Calculated properties

## BaHfN2 (space group P4/nmm)
DFT-r2SCAN results
density: 7.97 g/cm^3
energy relative to competing phases: -129 meV/atom
E_coh: 6.07 eV/atom

## tetragonal KU2O6 (space group I4/mmm)
r²SCAN+U results
computed E_g: 1.49 eV

## orthorhombic K2Hg2O3 (space group Pmmn)
DFT-r2SCAN results
atomic volume: 22.2 Å³/atom

## rhombohedral TlSBr7 (space group R3m)
r²SCAN+rVV10 results
computed lowest direct bandgap: 1.87 eV

## monoclinic La2MgTiAl2 (space group C2/m)
DFT-r2SCAN results
computed E_g: 0.00 eV

## tetragonal Cs5KAu4 (space group I4/m)
DFT-PBE results
density: 4.38 g/cm^3
energy relative to competing phases: 71 meV/atom
E_coh: 1.85 eV/atom
DOS at E_F: 0.25 per eV per atom

## monoclinic Sr49Zn26 (space group P2/m), ISPIN = 1
DFT-r2SCAN results
formation energy per atom: -0.12 eV/atom

## La4C3 (space group I-43d)
DFT-HSE06 results
computed E_g: 0.72 eV

## tetragonal BaSrMn4As4 (space group P4/mmm)
DFT-r2SCAN results
maximum on-site magnetic moment: 3.91 Bohr magnetons
spontaneous magnetization: 0.00 T
energy of the lowest non-ferromagnetic order relative to the ferromagnetic state: -445 meV per magnetic atom

## orthorhombic Na2HgPb (space group Cmcm)
DFT-r2SCAN results
density: 6.55 g/cm^3
energy relative to competing phases: 24 meV/atom
E_coh: 1.60 eV/atom
DOS at E_F: 0.22 per eV per atom

## monoclinic NaCaSbO4 (space group P2/m), compare: mixture
DFT-PBE results
PBE-optimized volume: 13.22 Å³/atom
formation energy (DFT-PBE): -2.007 eV/atom

## L21 Au2MnAl
DFT-r2SCAN results
maximum on-site magnetic moment: 4.09 Bohr magnetons
spontaneous magnetization: 0.74 T
abs(P(E_F)): 31 %
expt.: saturation magnetisation 0.406 T (0 K)

## RbNaCoO3 (space group P21/m)
r²SCAN+U results
atomic volume: 16.5 Å³/atom

## orthorhombic NaMn2O4 (space group Imma)
DFT-r2SCAN results
density: 4.24 g/cm^3
E_coh: 4.72 eV/atom

## orthorhombic VIBr2 (space group Cmcm)
r²SCAN+rVV10 results
atomic volume: 30.6 Å³/atom

## hexagonal Zr2V3Os (space group P6_3/mmc)
DFT-r2SCAN results
atomic volume: 16.5 Å³/atom

## orthorhombic Mg3WN4 (space group Pmn2_1)
DFT-PBEsol results
density: 5.06 g/cm^3

## orthorhombic Li5Cu9Al2Si4 (space group Pmm2)
DFT-r2SCAN results
formation energy per atom: -0.22 eV/atom

## monoclinic MnF3 (space group C2/m)
r²SCAN+U results
remark: the magnetic order is undecided
maximum on-site magnetic moment: 3.34 Bohr magnetons
spontaneous magnetization: 0.92 T
energy of the lowest non-ferromagnetic order relative to the ferromagnetic state: 0.0 meV per magnetic atom
expt.: MnF3 (monoclinic, C2/c): ordered moment 4 μB (for Mn, 4.2 K)

## monoclinic AlRuO4 (space group C2/m)
a test of r²SCAN's magnetic order (no splitting calculated) results
HSE06-calculated average altermagnetic (AM) splitting of opposite-spin bands: 0.000 eV

## defect chalcopyrite CdGa2S4 (space group I-4)
r²SCANh results
formation energy per atom: -0.88 eV/atom

## rhombohedral LuCr(BO3)2 (space group R-3)
DFT-PBE results
net magnetization: 0.00 μ_B/atom

## monoclinic Lu2O2(SO4) (space group C2/c)
DFT-PBE results
formation energy per atom: -2.60 eV/atom

## EuZnAsF (space group P4/nmm)
DFT-r2SCAN results
maximum on-site magnetic moment: 6.72 Bohr magnetons
spontaneous magnetization: 0.00 T
energy of the lowest non-ferromagnetic order relative to the ferromagnetic state: -1 meV per magnetic atom

## CrV3AsSe3 (space group P3m1)
DFT-r2SCAN results
energy of the lowest non-ferromagnetic order relative to the ferromagnetic state: -170 meV per magnetic atom

## hexagonal NbMo3Co3 (space group P-6m2)
DFT-PBEsol results
density: 10.00 g/cm^3
DOS at E_F: 0.87 per eV per atom

## tetragonal LaMgOsSi2 (space group P4/nmm)
DFT-PBE results
formation energy per atom: -0.51 eV/atom

## orthorhombic Rb2ZrAs2 (space group Ibam)
DFT-HSE06 results
computed E_g: 1.21 eV

## Ti2MoIn (space group F-43m)
DFT-r2SCAN results
atomic volume: 17.7 Å³/atom

## Li4BiS2Br3 (space group P3m1)
r²SCAN with spin-orbit coupling results
bandgap computed using r2SCAN with SOC: 1.30 eV

## tetragonal PtHgGa (space group P4/nmm)
DFT-r2SCAN results
elastic shear modulus: 12.5 GPa
Young's modulus E: 36 GPa

## rhombohedral Ba2SrY4O9 (space group R32)
DFT-r2SCAN results
net magnetization: 0.00 μ_B/atom